Q: What does r2SCAN+U give for NaFe(PO4)F [C2/c, No. 15]?
A: The calculated minimum vertical gap between the valence and conduction bands is 2.53 eV.

Task: estimate the r2SCAN+rVV10 result for CsNbBr6 (caesium hexabromoniobate(V)) [F-43m, No. 216].
Answer: atomic volume 36.9 A^3/atom

Task: estimate the r2SCAN+U result for Mn5VO8 [P-1].
Answer: atomic volume 11.2 A^3/atom

Task: estimate the GGA-PBEsol result for Hf3BN [P21/m].
Answer: heat of formation -1.14 eV atom⁻¹

Q: What does r²SCAN give for InMo3Te3 [P6_3/m, No. 176]?
A: The heat of formation is -0.30 eV atom⁻¹.

Task: estimate the HSE result for ZnTiN2 (zinc titanium nitride) [P6_3mc, No. 186].
Answer: calculated VBM–CBM gap 2.02 eV

Q: What does r²SCAN give for RbZnIn2P3 [P3m1, No. 156]?
A: The density is 4.39 g/cm^3, the decomposition energy ΔEd (compound minus competing phases) is 5 meV per atom and the atomisation energy per atom is 2.90 eV atom⁻¹.

Task: estimate the r²SCAN result for YMnCu [Imma].
Answer: net magnetic moment μ 0.00 μB per atom

Task: estimate the GGA-PBE result for TeO3 (tellurium(VI) oxide) [R-3, No. 148].
Answer: density 4.27 g/cm^3, decomposition energy ΔEd (compound minus competing phases) -10 meV per atom and atomisation energy per atom 3.72 eV atom⁻¹
In experiments on TeO3 (R-3c), the density is 5.07 g/cm³.

Q: What does r2SCAN+U give for Li2FeBO4 [I2_12_12_1, No. 24]?
A: The atomic volume is 9.2 A^3/atom.

Task: estimate the r2SCAN+U result for K2FeVO5 [C2, No. 5].
Answer: net magnetic moment μ 0.00 μB per atom

Q: What does GGA-PBE give for LaMnO3 (lanthanum manganese oxide) [Fdd2, No. 43]?
A: The density is 5.62 g/cm^3, the decomposition energy ΔEd (compound minus competing phases) is 168 meV per atom and the atomisation energy per atom is 5.95 eV atom⁻¹.
In experiments on LaMnO3 (Pnma), the density is 6.84 g/cm³. In experiments on LaMnO3 (perovskite, Pnma), the cohesive energy is 6.084 eV per atom.

Task: estimate the GGA-PBE result for Cs3Lu2Br9 [P-3m1, No. 164].
Answer: heat of formation -1.87 eV atom⁻¹

Q: What does r²SCAN give for NaIrTe4 [P2_1/c, No. 14]?
A: The shear elastic modulus is 31 GPa and the elastic modulus is 77 GPa.

Q: What does GGA-PBE give for AlOF (aluminum fluoride oxide) [Pnma, No. 62]?
A: The density is 3.28 g/cm^3, the decomposition energy ΔEd (compound minus competing phases) is 60 meV per atom and the atomisation energy per atom is 5.73 eV atom⁻¹.

Q: What does HSE give for ScGaO3 [P6_3/mmc, No. 194]?
A: The net magnetic moment μ is 0.00 μB per atom.